Computed values

| Formula | Space group | Method | Remark | Result | observed |
|---|---|---|---|---|---|
| NiPd2 | I4/mmm | r²SCAN | - | largest atomic moment 1.08 μB; magnetisation 0.46 T; size of the spin polarisation at Fermi level 73 %; lead of parallel spins over the best other order 27 meV per magnetic atom | - |
| WSi15C16 | I-43m | r2SCANh | - | largest atomic moment 0.79 μB; magnetisation 0.00 T | - |
| Heusler Co2MnGe | - | r²SCAN | - | largest atomic moment 3.17 μB; magnetisation 1.27 T; size of the spin polarisation at Fermi level 80 %; lead of parallel spins over the best other order 150 meV per magnetic atom | ordered moment 3.6 μB (L21, for Mn), saturation magnetisation 1.259 T (L21) |
| double perovskite NaBa2OsO6 | - | r²SCAN | - | largest atomic moment 0.44 μB; magnetisation 0.08 T; size of the spin polarisation at Fermi level 97 %; lead of parallel spins over the best other order 13 meV per magnetic atom | saturation moment per atom 0.02 μB (double perovskite) |
| Sr2GaBr | Cmcm | r2SCAN+rVV10 | - | largest atomic moment 0.06 μB; magnetisation 0.03 T; size of the spin polarisation at Fermi level 38 % | - |
| Sc5Te | P4/mmm | r2SCAN+rVV10 | the magnetic order is undecided | largest atomic moment 0.22 μB; magnetisation 0.03 T; size of the spin polarisation at Fermi level 4 %; lead of parallel spins over the best other order 2 meV per magnetic atom | - |
| CdInCrS4 | Imma | r2SCAN+rVV10 | - | largest atomic moment 2.77 μB; magnetisation 0.00 T; lead of parallel spins over the best other order -9 meV per magnetic atom | - |
| Sc8CoCu2 | C2/m | r²SCAN | - | largest atomic moment 1.14 μB; magnetisation 0.04 T; size of the spin polarisation at Fermi level 56 %; lead of parallel spins over the best other order 15 meV per magnetic atom | - |
| Mg8Ir7VF48 | R-3 | r²SCAN | the magnetic order is undecided | largest atomic moment 0.78 μB; magnetisation 0.06 T | - |
| Gd15Cu16VO48 | R3 | HSE | the magnetic order is undecided | largest atomic moment 6.89 μB; magnetisation 0.07 T | - |
| Fe14GaSi | P4/mmm | r²SCAN | - | largest atomic moment 2.95 μB; magnetisation 2.25 T; size of the spin polarisation at Fermi level 37 %; lead of parallel spins over the best other order 49 meV per magnetic atom | - |
| ZrCu | Cm | r2SCAN+rVV10 | the magnetic order is undecided | largest atomic moment 0.04 μB; magnetisation 0.02 T; size of the spin polarisation at Fermi level 9 % | - |
| GdGa6 | P4/nbm | r²SCAN | - | largest atomic moment 7.12 μB; magnetisation 0.00 T; size of the spin polarisation at Fermi level 0.00 %; lead of parallel spins over the best other order -10 meV per magnetic atom | - |
| SrNi2(AsO4)2 | I41cd | r2SCAN+U | - | largest atomic moment 1.70 μB; magnetisation 0.00 T; lead of parallel spins over the best other order -6 meV per magnetic atom | - |
| NiAu3O6 | Cmmm | r²SCAN | - | largest atomic moment 0.75 μB; magnetisation 0.00 T; size of the spin polarisation at Fermi level 0.00 %; lead of parallel spins over the best other order -21 meV per magnetic atom | - |
| Eu4H9 | I4/mmm | r²SCAN | - | largest atomic moment 6.52 μB; magnetisation 1.85 T; size of the spin polarisation at Fermi level 98 %; lead of parallel spins over the best other order 19 meV per magnetic atom | - |
| Ni2FeSe4 | C2/m | r²SCAN | - | largest atomic moment 3.31 μB; magnetisation 0.16 T; size of the spin polarisation at Fermi level 62 %; lead of parallel spins over the best other order 25 meV per magnetic atom | - |
| VSe5 | P-1 | r2SCAN+rVV10 | - | largest atomic moment 1.13 μB; magnetisation 0.00 T; lead of parallel spins over the best other order -91 meV per magnetic atom | - |
| CoHf6N4 | Cmcm | r²SCAN | - | largest atomic moment 0.81 μB; magnetisation 0.00 T; size of the spin polarisation at Fermi level 0.00 %; lead of parallel spins over the best other order -5 meV per magnetic atom | - |
| Mn3Fe5 | Cmmm | r²SCAN | - | largest atomic moment 3.41 μB; magnetisation 1.87 T; size of the spin polarisation at Fermi level 55 %; lead of parallel spins over the best other order -79 meV per magnetic atom | - |
| LiMnI4 | P21/c | r2SCAN+rVV10 | - | largest atomic moment 4.01 μB; magnetisation 0.00 T; lead of parallel spins over the best other order -7 meV per magnetic atom | - |
| Zn7Fe4Sn(PO4)8 | P1 | r2SCAN+U | the magnetic order is undecided | largest atomic moment 3.53 μB; magnetisation 0.29 T; lead of parallel spins over the best other order -1 meV per magnetic atom | - |
| RbO3 | P21 | r²SCAN | - | largest atomic moment 0.29 μB; magnetisation 0.00 T; lead of parallel spins over the best other order -1 meV per magnetic atom | - |
| Ta4Fe4Si7 | I4/mmm | r2SCAN+rVV10 | - | largest atomic moment 1.55 μB; magnetisation 0.00 T; size of the spin polarisation at Fermi level 0.00 %; lead of parallel spins over the best other order -23 meV per magnetic atom | - |
| Ni2HfSi | P63/mmc | r²SCAN | the magnetic order is undecided | largest atomic moment 0.07 μB; magnetisation 0.03 T; size of the spin polarisation at Fermi level 15 %; lead of parallel spins over the best other order 0.0 meV per magnetic atom | - |
| UZrN2 | R-3m | r2SCAN+rVV10 | - | largest atomic moment 1.62 μB; magnetisation 0.46 T; size of the spin polarisation at Fermi level 10 %; lead of parallel spins over the best other order 12 meV per magnetic atom | - |
| BaCrReO6 | P312 | r²SCAN | - | largest atomic moment 2.31 μB; magnetisation 0.00 T; lead of parallel spins over the best other order -6 meV per magnetic atom | - |
| Ga24RuB7N32 | P1 | r²SCAN | the magnetic order is undecided | largest atomic moment 0.56 μB; magnetisation 0.02 T; lead of parallel spins over the best other order 0.0 meV per magnetic atom | - |
| Mn3Ge5 | P-4n2 | r²SCAN | - | largest atomic moment 2.94 μB; magnetisation 0.00 T; size of the spin polarisation at Fermi level 3 %; lead of parallel spins over the best other order -123 meV per magnetic atom | - |
| CrOF | Pmmn | r²SCAN | - | largest atomic moment 2.44 μB; magnetisation 0.00 T; lead of parallel spins over the best other order -1 meV per magnetic atom | - |
| Sr16Sc7GaW8O48 | P-1 | r2SCAN+U | the magnetic order is undecided | largest atomic moment 0.43 μB; magnetisation 0.09 T; lead of parallel spins over the best other order 0.0 meV per magnetic atom | - |
| TiAs | Fm-3m | r²SCAN | - | largest atomic moment 0.39 μB; magnetisation 0.00 T; size of the spin polarisation at Fermi level 0.00 %; lead of parallel spins over the best other order -7.5 meV per magnetic atom | - |